Within HSE, CaPdSn2 (Cmcm) (r2SCAN structure, axes a < c < b) is found to have an average Fermi velocity of 9.34 ×10⁵ m/s.
Within r²SCAN, an O atom (bonded to 2 In and 1 Ga; 3.82 Å from the defect) at interstitial H (charge +1; as a hydroxyl; nearest metals Zn at 2.4 Å, In at 2.5 Å, Zn at 2.8 Å, Zn at 2.9 Å and Ga at 3.2 Å) in InGaZnO₄ (amorphous, low density, 4.75 g/cm³) (remark: such values missed their lab check; a learned potential made the glass; includes a lasting rearrangement of the glass) is found to have a nuclear quadrupole coupling constant C_Q of ¹⁷O of 5.48 MHz and an asymmetry parameter η of the electric field gradient tensor of 0.09.
an O vacancy with added 2 F near the interface of amorphous HfO2 on amorphous InGa3Zn2O8 (6.3 Å into the amorphous InGa3Zn2O8 from interface 1) was studied in HSE (remark: one site in one model; not checked against measurements), where its dissociation energy into 2 separate interstitial F atoms 5.4 Å into amorphous InGa₃Zn₂O₈ (positive if bound), Fermi level at the conduction band minimum of amorphous InGa₃Zn₂O₈ equals 1.91 eV.
Within ωB97M-V/SMD//B3LYP-D4, Ge–Cl bond cleavage in Ge(OH)₃-Cl by HF₂⁻ in aqueous solution (1 M etchant, 3 more waters treated explicitly, associative channel) (remark: this method missed its lab check) is found to have a gas-phase electronic component of the free-energy barrier at 25 °C of -139.7 kJ/mol, a contribution of implicit solvation to the free energy of activation at 25 °C of 88.7 kJ/mol, a ZPE contribution to ΔG‡ at 25 °C of 10.2 kJ/mol, a thermal enthalpy correction to ΔG‡ (excluding ZPE) at 25 °C of -2.2 kJ/mol and an entropy term (-TΔS) of the free energy barrier at 25 °C of 58.5 kJ/mol.
Within rev-vdW-DF2, the reaction Ti(NH2)CpCl* → TiCp(NH)Cl* + H* on N/Ti-terminated TiN(100) (remark: this method puts whole depositions too far uphill) is found to have a reaction energy with each species adsorbed separately of 0.52 eV.
Within r²SCAN+rVV10, the reaction Si-O + H2 → Si-H + H-O of one molecule with one Si-O bond in organosilicate glass (SiCOH) with CH2 as a quarter of its bridges (modelled as Si32C16O48H32) (at one 1.63 Å bond picked as typical, with the attacked Si bonded to 4 O, and the leaving O to 2 Si at an angle of 144° to the bond) (remark: barely checked against measurements; the glass is a bond-switching model; probably about 0.2 eV too low, to judge by coupled cluster on molecules) is found to have an E(TS) − E(free molecule) − E(empty glass) of 2.86 eV and an E_a (from the molecule's lowest state next to the bond) of 2.96 eV.
Within transition-state theory with Eckart tunneling on PW6B95-D3(BJ)//ωB97X-D3(BJ), the gas-phase reaction Ru(chd)(CO)2 + SiH3OH → RuH(OSiH3)(chd)(CO)2 (second reactant: a molecular model of a lone silanol, in its smallest model; surface modeled: silica; chd: 1,3-cyclohexadiene) (remark: not checked against measurements) is found to have a log10 rate constant (cm3 molecule-1 s-1, 100 °C, high-P limit) of -27.2, a log10 rate constant (cm3 molecule-1 s-1, 200 °C, high-P limit) of -24.8, a log10 rate constant (cm3 molecule-1 s-1, 300 °C, high-P limit) of -23.1 and a log10 rate constant (cm3 molecule-1 s-1, 400 °C, high-P limit) of -21.9.
the aqueous cleavage of the Si-N bond of Si(OPO(OH)2)(OH)2-NHSiH3 (a cluster model of nitride in phosphoric acid) by HF with H3O⁺ (associative mechanism, 3 additional explicit waters, preformed etchant complex at 1 mol/L) was studied in ωB97M-V/SMD//B3LYP-D4 (remark: this method missed its lab check; ωB97M-V's Si-N barriers are far below those from measured etch rates), where its gas-phase electronic component of the free-energy barrier at 25 °C equals 39.5 kJ/mol, its contribution of implicit solvation to the free energy of activation at 25 °C equals -15.9 kJ/mol, its ZPE contribution to ΔG‡ at 25 °C equals -7.1 kJ/mol, its thermal enthalpy correction to ΔG‡ (excluding ZPE) at 25 °C equals 0.5 kJ/mol and its entropy term (-TΔS) of the free energy barrier at 25 °C equals -1.2 kJ/mol.
Within TASK on r²SCAN geometries, β-phase Ga₂O₃ (C2/m) at a doping level of 3.2×10²¹ cm⁻³ (W substituting for 8.33% of the Ga atoms) (dopants: neutral and periodic, site neighbors: 6 O, lattice: undoped r2SCAN, site symmetry: m, SOC: off) (remark: not checked against measurements) is found to have a mean energy of the minority-spin W d level in the conduction band (above the valence band edge) of 7.19 eV, a bottom of the minority-spin W d level in the conduction band (above the valence band edge) of 6.74 eV, a top of the minority-spin W d level in the conduction band (above the valence band edge) of 7.65 eV, an electron occupancy of the spin-down (minority) W d level in the conduction band of 0.0 % and a share on W of the minority-spin W d level in the conduction band of 65 %.
the dissociation step *Mo(CH₂CHCH₂)(CO) → *Mo(CH₂CHCH₂) + *CO on the (321) facet of Mo was studied in r²SCAN+rVV10//rev-vdW-DF2 (remark: the same calculation in rev-vdW-DF2 missed its lab check; the saddle has no imaginary mode on a rigid slab), where its reaction barrier measured from the adsorbed reactant equals 0.90 eV.
An S atom (in F3S; bonded to 3 F, and to Si of the surface) of reacted SF6 (split into F3S (on Si) and 3 × F (on Ti)) on clean (001)-oriented C54 TiSi₂ surface (surface coverage 0.64 nm⁻²) was studied in RPBE ΔSCF on r²SCAN+rVV10 geometries (remark: not checked against measurements; the thin slab distorts; the surface is metastable, as it has a lower form; other products may be lower), where its S 2p3/2 CLS relative to S coordinated to 6 F in an isolated SF₆ molecule, with the pre-adsorption surface work function added equals -9.53 eV.
Within r²SCAN+rVV10, the reaction [S]* + Ru(tmm)(CO)3 → [S]Ru(tmm)(CO)2* + CO (Ru(tmm)(CO)3 = tricarbonyl(trimethylenemethane)ruthenium) at a full inhibitor layer of butanethiol (bound by BuSH → C4H9* + S* + ½ H2; 2.7 per nm²), less one molecule per cell, on bare W(110) (1.48 nm² cell) (remark: not checked against measurements; a lower path may exist; the top may be a constrained point on the way into the layer) is found to have an E_TS relative to the separated reactants of -0.57 eV.
A Pb dopant on a Hf site in monoclinic HfO₂ (most stable geometry for each charge state) was studied in HSEsol (remark: the supercell may bias an open shell's anisotropy; not checked against measurements), where its min eig(P_ij), elastic dipole tensor, q = +1, E_F − E_VBM = 0 (positive for expansion) equals 2.0 eV, its elastic dipole tensor, middle principal component, q = +1, E_F at VBM, positive if the defect expands the lattice equals 7.8 eV and its maximum eigenvalue of the elastic dipole tensor P_ij for q = +1 and E_F = E_VBM (positive = expansive) equals 10.2 eV.
a near-interface O vacancy with both H and F added, for a-Al₂O₃ on a-InGaZnO₄ (1.2 Å deep in a-Al₂O₃, measured from interface 1) was studied in HSE (remark: one site in one model), where its spin-only total magnetic moment of the supercell, charge state +2 equals 0.00 μB.
Within HISS, a divacancy (V2) in Si (spin magnetic moments of 1 and 0 μB in charge states -1 and -2, respectively) (remark: the spin is unsure; may be a broken-symmetry spin state; the carrier changes its orbital on the way; such barriers missed their lab check, and real ones can be far lower) is found to have a classical barrier for electron capture at charge state -1 (configuration-coordinate diagram) of 0.00 eV, a Marcus-theory energy barrier to electron capture, initial charge -1 of 0.00 eV and an activation barrier for capture of a hole at charge -2, Marcus model of 1.04 eV.
Within r²SCAN, the complex formed by an Al dopant on a Si site and H at an interstitial site in alpha-quartz SiO₂ (P3₂21, No. 154) (charge 0, C1 symmetry, local vibrational mode: the only one, mainly a stretch of O-H) is found to have an anharmonic fundamental wavenumber without mode coupling of 3316 cm^-1, an anharmonic first-overtone frequency of 6417 cm^-1, an anharmonic fundamental ν_01 after H → D isotopic substitution of 2456 cm^-1, an anharmonic H/D frequency ratio of 1.351 and a relative anharmonic shift from the harmonic wavenumber of -5.7 %.
A Ru dopant on a Ga site in GaAs (q = +1, n_def = 1 × 10²⁰ cm⁻³, no scattering by free carriers) was studied in HSE06 (partly with r²SCAN force constants) + T-matrix and Boltzmann transport (remark: the same calculation in r2SCAN missed its lab check on dopants that give free carriers; the defect's scattering is probably a little low; from a small supercell, whose images affect the defect strongly), where its average phonon-defect relaxation rate 1/τ at 0.5 THz, force-constant change only equals 0.0041 ns⁻¹, its average phonon-defect relaxation rate 1/τ at 1 THz, force-constant change only equals 0.081 ns⁻¹, its average phonon-defect relaxation rate 1/τ at 1.5 THz, force-constant change only equals 0.87 ns⁻¹, its average phonon-defect relaxation rate 1/τ at 2 THz, force-constant change only equals 7.1 ns⁻¹, its average phonon-defect relaxation rate 1/τ at 3 THz, force-constant change only equals 15 ns⁻¹ and its average phonon-defect relaxation rate 1/τ at 4 THz, force-constant change only equals 3.4 ns⁻¹.
Within r²SCAN+rVV10, an Y_Zr + V_O complex at the (010)-plane 180° domain wall in Pca2₁ orthorhombic ZrO₂ (sign change of the tetragonal order parameter at a locally Pbca wall, polar sheets in register, charge +1 defect at (x, y, z) = (0, 0, 0) and (0.25, -0.25, 0.25) of the nonpolar parent cell, 3-fold O site, one such defect every 54 Å² of wall) is found to have a minimum Y bond length at the lowest-energy domain-wall site of 2.12 Å, an Y Bader charge at the energetically favoured wall site of 2.22 e, a d_min(Y) in the preferred domain of 2.12 Å and a Bader charge of Y in its preferred domain of 2.22 e.
Within r²SCAN-D4//ωB97X-D3(BJ), the gas-phase dissociative ionization e⁻ + Ta(NtBu)(OH)2 → Ta(OH)2⁺ + NtBu + 2 e⁻ (remark: not checked against measurements; a ground state's spin is unsure) is found to have a thermodynamic energy threshold E_thr at 0 K of 12.60 eV.
the reaction Ru(C2H5)Cp(CO)2* → Ru(CH3CH)Cp(CO)2* + H* on Ru(0001) precovered with 5.0 O per nm² (cell cross-section 1.59 nm^2) was studied in RPBE//rev-vdW-DF2, where its transition-state energy referenced to the vapour-phase reactant equals 0.99 eV and its ΔE_TS relative to the clean surface (gas-phase reference for both) equals 0.87 eV.
Within LAK on r²SCAN geometries, an O atom (bonded to 3 Ga; 2.18 Å from the defect) at an O vacancy (charge +2; the missing O was bonded to 2 In and 2 Ga; nearest metals In at 2.2 Å, Ga at 2.2 Å, Ga at 2.3 Å, In at 2.4 Å and In at 3.0 Å) in amorphous oxide with a metal composition of In:Ga:Zn = 3:2:1 (remark: such values missed their lab check; a learned potential made the glass; includes a lasting rearrangement of the glass) is found to have a nuclear quadrupole coupling constant C_Q of ¹⁷O of 5.86 MHz.
Within r²SCAN with semicore states, a Ga atom (bonded to 4 O at 1.83 to 1.90 Å) (the higher in coupling of 2 such) in amorphous In-Ga-Zn oxide (In:Ga:Zn = 2:1:1) (defect-free, quenched sample 7) (remark: such values missed their lab check; a learned potential made the glass) is found to have a C_Q(⁷¹Ga) of 20.8 MHz.
atomic H adsorbed on Al-terminated θ-CuAl2(001) precovered with 2.7 (Cp) per nm² (cell cross-section 1.83 nm^2) was studied in rev-vdW-DF2, where its adsorbate net charge from Bader charge analysis equals -0.83 e, its change in work function due to adsorption equals -0.01 eV and its highest harmonic vibrational frequency of the adsorbate equals 1273 cm^-1.
the isolated neutral Cr–Fe diatomic system (pair energy minus the sum of the isolated-atom energies, lowest state found) was studied in scalar-relativistic LDA (remark: not checked against measurements), where its interaction energy ΔE_int at 0.2 Å equals 11417.7 eV, its interaction energy ΔE_int at 0.25 Å equals 6927.2 eV, its interaction energy ΔE_int at 0.3 Å equals 4429.2 eV, its interaction energy ΔE_int at 0.35 Å equals 2985.7 eV, its interaction energy ΔE_int at 0.4 Å equals 2108.5 eV and its interaction energy ΔE_int at 0.45 Å equals 1526.4 eV.